{"compound": "MgBe2SeS2", "space_group": "Imm2", "method": "HSE06 with spin-orbit coupling where it matters, at 300 K", "HSE06 density-of-states hole mass m_dh [m_e]": 2.02}